Calculated properties

According to HISS, the (10-11) surface of BaCa2P2 in P-3m1 (7.2 Å film) has an ionization energy of 3.87 eV.
According to r²SCAN, the (010) orthorhombic silver gallium disulfide surface (11.9 Å film) has an ionization energy of 6.18 eV.
At the GGA-PBEsol level, the (001) BaAg<sub>2</sub>GeS<sub>4</sub> surface in I222, orthorhombic (4.0 Å film) shows an ionization energy of 5.68 eV.
At the r²SCAN level, the (100) Li<sub>2</sub>AcBS<sub>4</sub> surface in I-42m, tetragonal (9.5 Å film) shows an ionization energy of 6.20 eV.
According to LDA, the (11-20) surface of CsTlZn2Sb2 in P-3m1 (9.0 Å film) has an ionization energy of 3.71 eV.
At the GGA-PBEsol level, the (11-20) surface of BaOsCoO6 in P312 (5.1 Å film) shows an ionization energy of 5.52 eV.
At the WC level, the (11-20) surface of B3P2As in P3m1 (8.1 Å film) shows an ionization energy of 5.37 eV.
According to r²SCAN, the (001) Sr<sub>2</sub>OPo surface in P4/nmm, tetragonal (9.5 Å film) has an ionization energy of 4.47 eV.
At the WC level, the (110) surface of Cs4KAu5 in P4/mmm (11.7 Å film) shows an ionization energy of 2.17 eV.
At the HSE12 level, the (10-10) surface of CmCl3 in P63/m (19.1 Å film) shows an ionization energy of 8.81 eV.
At the LDA level, the (100) surface of Rb2NbO3F in I4mm (4.0 Å film) shows an ionization energy of 4.50 eV.
According to LDA, the (11-20) Cs<sub>2</sub>AgAuTe<sub>2</sub> surface in P-6m2, hexagonal (4.7 Å film) has an ionization energy of 3.60 eV.